First-principles data

With MACE-MPA-0 (machine-learned potential), we obtain for PZT 50/50 in Fm-3m a wavenumber of the lowest-lying optical phonon at the Brillouin zone centre (negative if imaginary) of -139.4 cm-1. Calculations on ordered Mg0.2Zn0.8O in I-4m2 with rigid-ion Morse (force field) yield a wavenumber of the lowest-lying optical phonon at the Brillouin zone centre (negative if imaginary) of 92.75 cm-1.